With RPBE on rescaled r2SCAN geometries, we obtain for B at a vacancy trap on the Ti sublattice of TiSi2 (titanium disilicide) (Cmcm) (remark: not checked against measurements) a log10 of the vacancy concentration per host atom required to trap 50% of the B at 100 °C of -12.6, a log10 of the vacancy concentration per host atom required to trap 50% of the B at 400 °C of -7.7 and a log10 of the vacancy concentration per host atom required to trap 50% of the B at 800 °C of -5.4.